Q: What does r2SCAN+rVV10 give for Lu2AsTe(10-10) surface [P63/mmc]?
A: The surface energy γ is 1.06 J/m^2.

Q: What does r²SCAN give for Be4Si2PN7 [C2]?
A: The mean atomic volume is 8.1 Å³ per atom.

Task: estimate the r²SCAN result for cubic barium stannate(210) surface.
Answer: surface energy γ 1.41 J/m^2

Task: estimate the r2SCANh result for ordered In0.4Al0.6As [Cmc21].
Answer: static dielectric constant ε0 11.2

Q: What does Boltzmann equation in PET-MAD, on a structure that the potential relaxed and DFT didn't, with Mg's mass set to 200.6 give for magnesium indium telluride [P-42m] (temperature: 300, mass of: Mg, mass: 200.6)?
A: The relative coherence contribution to the lattice thermal conductivity at 300 K (BTE, machine-learned potential, mass of one element modified) is 1.05 %, the Γ_4ph/Γ_total of heat-carrying modes (300 K, MLIP-based BTE, modified mass for one element) is 11.4 %, the phonon mean free path at 50% cumulative lattice thermal conductivity at 300 K (BTE, machine-learning potential, one element's mass changed) is 70.7 nm, the a-axis lattice thermal conductivity at 300 K (BTE, machine-learned potential, atomic mass of one element modified) is 4.13 W/mK, the MLIP-based phonon thermal conductivity in the b direction at 300 K from Boltzmann transport theory with one element's mass artificially altered is 4.13 W/mK and the c-axis κL at 300 K (MLIP, phonon BTE, one element's mass modified) is 3.07 W/mK.

Q: What does G₀W₀@r2SCAN give for gallium monoxide [Pbca] (gap: G0W0, wavelength: 589, thickness: 500)?
A: The computed G0W0 band gap used for the scissor correction of the spectrum is 3.81 eV.

Q: What does r2SCAN+rVV10 give for CaAl2Si2-type Cd2BaAs2 [P-3m1]?
A: The bulk elastic modulus is 53 GPa.

Q: What does r²SCAN give for V2P3 [C2/m]?
A: The total magnetic moment per atom is 0.00 μB per atom.

Q: What does r²SCAN give for Mo3O7F2 [Amm2]?
A: The modulus of elasticity in shear is 90 GPa and the modulus of elasticity in tension is 233 GPa.

Q: What does r²SCAN give for BaNb3O6 [P6322]?
A: The majority-minus-minority spin polarisation of the current is 0.00 %, the ωp,min over all directions is 0.14 eV, the largest principal value of the plasma frequency tensor is 2.44 eV, the bulk resistivity times mean free path, ρ0λ is 41.4 10⁻¹⁶ Ω m², the product of bulk resistivity and mean free path along the most favourable axis is 27.7 10⁻¹⁶ Ω m² and the RMS Fermi velocity vF,rms is 2.94 10⁵ m/s.

Q: What does PBEsol give for HgPbS2 [C2/m]?
A: The mean atomic volume is 23.9 Å³ per atom.

Task: estimate the r²SCAN result for Pd8Sm3Sb4 [Fm-3m] (remark: 4f moments left out).
Answer: total magnetic moment per atom 0.00 μB per atom